DFT (r2SCAN) predicts that ZrHf5N3 [C2/m] has a ΔEf of -1.35 eV/atom. r2SCAN+U+rVV10 gives Ti5In2O11 [P-1] a ΔEf of -2.82 eV/atom.